Simulation summary

crystal & system & functional & remark & result \\
\hline
non-crystalline Al$_{2}$O$_{3}$ with 7.2 surface OH groups per square nanometer & reaction C10H23OSi* + H* → C10H24OSi at a full inhibitor layer of (dimethylamino)dimethyl(octyl)silane (bound by SiMe2(nOct)(NMe2) + H* → SiC10H23* + C2H7N; 2.7 per nm²), 1.11 nm² cell & transition-state theory on ωB97M-V//r²SCAN+rVV10 & r2SCAN+rVV10 missed its lab check on layers' densities and losses; crowded by its periodic images; one patch of a glass that a learned potential made; the slab has a lower form & E$_{a}$(forward, 250 °C) in the Arrhenius rate law 0.38 eV; lg(k$_{forward}$/s⁻¹) at 250 °C 9.3; log10 of the reverse rate constant in s⁻¹ at 250 °C 11.4 \\
non-crystalline SiO$_{2}$ with 4.1 surface OH groups per square nanometer & reaction C6H15OSi* + H* → C6H16OSi at a full inhibitor layer of (tert-butyl)(dimethylamino)dimethylsilane (bound by SiMe2(tBu)(NMe2) + H* → SiC6H15* + C2H7N; 2.1 per nm²), 1.45 nm² cell & transition-state theory on r²SCAN+rVV10 & this method missed its lab check on layers' densities and losses; one patch of a glass that a learned potential made; the products lie above the transition state; the slab has a lower form & E$_{a}$(forward, 250 °C) in the Arrhenius rate law 1.33 eV; log10 of the forward-reaction A-factor (in 1/s) at 250 °C 12.9; lg(k$_{forward}$/s⁻¹) at 250 °C 0.1 \\
native copper oxide modeled as Cu$_{2}$O(100) with 5.6 bridging OH nm⁻² & reaction C2H5O* → C2H4 + OH* at a full inhibitor layer of ethanol (bound by EtOH + OH* → C2H5O* + H2O; 5.6 per nm²), 1.43 nm² cell & transition-state theory on r²SCAN+rVV10 & this method missed its lab check on layers' densities and losses & E$_{a}$(forward, 250 °C) in the Arrhenius rate law 2.27 eV; log10 of the forward-reaction A-factor (in 1/s) at 250 °C 13.5; lg(k$_{forward}$/s⁻¹) at 250 °C -8.3; log10 of the reverse rate constant in s⁻¹ at 250 °C -4.4; Arrhenius-form activation energy for release of the gaseous product from the surface at 250 °C 0.21 eV; log10 of the frequency factor for desorption of the gaseous product in s⁻¹ at 250 °C 15.0 \\
hydroxylated monoclinic ZrO2(-111), with 4.5 bridging OH per nm² & reaction C5H7O2* + H* → Hacac at a full inhibitor layer of acetylacetone (enol) (bound by Hacac + OH* → C5H7O2* + H2O; 3.0 per nm²), 1.33 nm² cell & transition-state theory on rev-vdW-DF2//r²SCAN+rVV10 & r2SCAN+rVV10 missed its lab check on layers' densities and losses; a higher saddle may lie on the way; from a constrained structure, not a true saddle; with estimated vibrations & E$_{a}$(forward, 250 °C) in the Arrhenius rate law 2.52 eV; lg(k$_{forward}$/s⁻¹) at 250 °C -10.8 \\
non-crystalline HfO$_{2}$ with 6.7 surface OH groups per square nanometer & reaction C6H15OSi* + H* → C6H16OSi at a full inhibitor layer of butyl(dimethylamino)dimethylsilane (bound by SiMe2(nBu)(NMe2) + H* → SiC6H15* + C2H7N; 2.5 per nm²), 1.19 nm² cell & transition-state theory on HSE06-D3(BJ)//r²SCAN+rVV10 & r2SCAN+rVV10 missed its lab check on layers' densities and losses; crowded by its periodic images; one patch of a glass that a learned potential made & E$_{a}$(forward, 250 °C) in the Arrhenius rate law 0.39 eV; lg(k$_{forward}$/s⁻¹) at 250 °C 9.5; log10 of the reverse rate constant in s⁻¹ at 250 °C 12.0 \\
amorphous TiO2 with 4.1 OH per nm² & reaction C4H9S* + H* → BuSH at a full inhibitor layer of butanethiol (bound by BuSH + OH* → C4H9S* + H2O; 2.7 per nm²), 1.46 nm² cell & transition-state theory on HSE06-D3(BJ)//r²SCAN+rVV10 & r2SCAN+rVV10 missed its lab check on layers' densities and losses; a higher saddle may lie on the way; one patch of a glass that a learned potential made; the reference surface relaxed to a lower form & E$_{a}$(forward, 250 °C) in the Arrhenius rate law 0.82 eV; lg(k$_{forward}$/s⁻¹) at 250 °C 4.8; log10 of the reverse rate constant in s⁻¹ at 250 °C 1.7 \\
TiN(111), with a full layer of O in the places of the next N, and H on one O in three & reaction C5H13O2Si* + H* → C3H8 + C2H6O2Si* at a full inhibitor layer of trimethoxy(propyl)silane (bound by Si(nPr)(OMe)3 + H* → SiC5H13O2* + CH4O; 1.8 per nm²), 1.62 nm² cell & transition-state theory on rev-vdW-DF2//r²SCAN+rVV10 & r2SCAN+rVV10 missed its lab check on layers' densities and losses; a higher saddle may lie on the way & E$_{a}$(forward, 250 °C) in the Arrhenius rate law 1.76 eV; lg(k$_{forward}$/s⁻¹) at 250 °C -3.7; log10 of the reverse rate constant in s⁻¹ at 250 °C 11.6 \\
bare Mo(110) surface & reaction C2H3O* → CH3* + CO* at a full inhibitor layer of acetic acid (bound by AcOH → C2H3O* + O* + ½ H2; 3.9 per nm²), 1.54 nm² cell & transition-state theory on rev-vdW-DF2//r²SCAN+rVV10 & r2SCAN+rVV10 missed its lab check on layers' densities and losses & E$_{a}$(forward, 250 °C) in the Arrhenius rate law 1.27 eV; lg(k$_{forward}$/s⁻¹) at 250 °C 0.6; log10 of the gross forward rate per site in s⁻¹ at 250 °C, not corrected for the reverse reaction 0.6 \\
bare Cu(111) surface & reaction CH3S* → CH3* + S* at a full inhibitor layer of methanethiol (bound by MeSH → CH3S* + ½ H2; 6.1 per nm²), 1.48 nm² cell & transition-state theory on r²SCAN+rVV10 & this method missed its lab check on layers' densities and losses & E$_{a}$(forward, 250 °C) in the Arrhenius rate law 1.31 eV; log10 of the forward-reaction A-factor (in 1/s) at 250 °C 12.8; lg(k$_{forward}$/s⁻¹) at 250 °C 0.2; log10 of the gross forward rate per site in s⁻¹ at 250 °C, not corrected for the reverse reaction 0.2 \\
a-Si$_{3}$N$_{4}$ surface bearing 4.3 NH$_{2}$ groups and 4.3 NH groups per nm² & reaction C4H7O2* + H* → C3H8 + CO2* at a full inhibitor layer of butanoic acid (bound by nPrCOOH + NH2* → C4H7O2* + NH3; 4.3 per nm²), 1.16 nm² cell & transition-state theory on ωB97M-V//r²SCAN+rVV10 & r2SCAN+rVV10 missed its lab check on layers' densities and losses; its edge-sharing tetrahedra may be unusually reactive; one patch of a glass that a learned potential made; the slab has a lower form & E$_{a}$(forward, 250 °C) in the Arrhenius rate law 3.89 eV; lg(k$_{forward}$/s⁻¹) at 250 °C -24.2; log10 of the reverse rate constant in s⁻¹ at 250 °C -22.5 \\
amorphous InGaZnO4 with 6.9 OH per nm² & reaction C3H9OSi* + H* → C3H10OSi at a full inhibitor layer of (dimethylamino)trimethylsilane (bound by SiMe3(NMe2) + H* → SiC3H9* + C2H7N; 3.4 per nm²), 1.16 nm² cell & transition-state theory on rev-vdW-DF2//r²SCAN+rVV10 & r2SCAN+rVV10 missed its lab check on layers' densities and losses; one patch of a glass that a learned potential made; the saddle may be that of another motion; the slab has a lower form & E$_{a}$(forward, 250 °C) in the Arrhenius rate law 1.31 eV; lg(k$_{forward}$/s⁻¹) at 250 °C 0.8; log10 of the reverse rate constant in s⁻¹ at 250 °C 10.9 \\
bare Ru(0001) surface & reaction C2H3O2* → CH3* + CO2 at a full inhibitor layer of acetic acid (bound by AcOH → C2H3O2* + ½ H2; 7.6 per nm²), 1.57 nm² cell & transition-state theory on r²SCAN+rVV10 & this method missed its lab check on layers' densities and losses; other bonds change too; with estimated vibrations & E$_{a}$(forward, 250 °C) in the Arrhenius rate law 2.98 eV; log10 of the forward-reaction A-factor (in 1/s) at 250 °C 13.0; lg(k$_{forward}$/s⁻¹) at 250 °C -15.7; log10 of the reverse rate constant in s⁻¹ at 250 °C 11.8 \\
Mo native oxide, modeled as a-MoO$_{3}$ with 4.1 OH/nm² & reaction C2H5O* → C2H4O + H* at a full inhibitor layer of ethanol (bound by EtOH + OH* → C2H5O* + H2O; 3.4 per nm²), 1.46 nm² cell & transition-state theory on optB88-vdW//r²SCAN+rVV10 & r2SCAN+rVV10 missed its lab check on layers' densities and losses; an upper limit; from a constrained structure, not a true saddle; one patch of a glass that a learned potential made; with estimated vibrations & E$_{a}$(forward, 250 °C) in the Arrhenius rate law 1.09 eV; lg(k$_{forward}$/s⁻¹) at 250 °C 3.0 \\
non-crystalline Ta$_{2}$O$_{5}$ with 4.7 surface OH groups per square nanometer & reaction C2H5O* → C2H4 + O* + H* at a full inhibitor layer of ethanol (bound by EtOH + OH* → C2H5O* + H2O; 4.7 per nm²), 1.27 nm² cell & transition-state theory on optB88-vdW//r²SCAN+rVV10 & r2SCAN+rVV10 missed its lab check on layers' densities and losses; one patch of a glass that a learned potential made; the slab has a lower form & E$_{a}$(forward, 250 °C) in the Arrhenius rate law 1.83 eV; lg(k$_{forward}$/s⁻¹) at 250 °C -4.9; log10 of the reverse rate constant in s⁻¹ at 250 °C 6.6; Arrhenius-form activation energy for release of the gaseous product from the surface at 250 °C 0.29 eV; lg(k$_{des}$/s⁻¹) for gaseous product desorption, T = 250 °C 12.1 \\
bare W(110) surface & reaction C2F3O* → CF3* + CO* at a full inhibitor layer of CF3COOH (bound by CF3COOH → C2OF3* + O* + ½ H2; 3.4 per nm²), 1.48 nm² cell & transition-state theory on rev-vdW-DF2//r²SCAN+rVV10 & r2SCAN+rVV10 missed its lab check on layers' densities and losses & E$_{a}$(forward, 250 °C) in the Arrhenius rate law 1.78 eV; lg(k$_{forward}$/s⁻¹) at 250 °C -3.9; log10 of the gross forward rate per site in s⁻¹ at 250 °C, not corrected for the reverse reaction -3.9 \\